DFT results

The band of the antisymmetric Mo-Cl stretch of Cl bonded to Mo (one mode per cell) at the reacting site after the step O-MoCl4* + H2S → O-MoCl3(SH)* + HCl (earlier: MoCl5 binds at O-H and loses Cl as HCl) on α-cristobalite SiO2(101) with 4.9 single silanols per nm² (1.6 nm² cell) was studied in r2SCAN+rVV10 (remark: not checked against measurements; the product may have lower forms; less sure, as it couples to atoms that were held), where its infrared intensity (per cell, field normal to the surface) equals 7.7 km/mol.